According to HSE06 on r2SCAN geometries, an H atom (neighbours Zn at 1.66 Å (which has 3 O), In at 2.13 Å (4 O); nearest O at 2.61 and 2.68 Å) at an O vacancy holding two H (charge 0; as two H on metals; the missing O was bonded to 3 In and 1 Zn; nearest metals Zn at 1.9 Å, In at 2.2 Å, In at 2.2 Å, In at 2.3 Å and Ga at 3.1 Å) in amorphous InGaZnO4 (cooled at 3 K/ps) (remark: such values missed their lab check, which had only other elements; a learned potential made the glass) has a quadrupolar coupling C_Q(²H) of 0.061 MHz and an asymmetry parameter η of the electric field gradient tensor of 0.15.